Computed values

1. gaseous ZrCl2(NH2), name: amidodichlorozirconium: ωB97M-V without VV10//ωB97X-D3(BJ) total dipole moment 2.71 D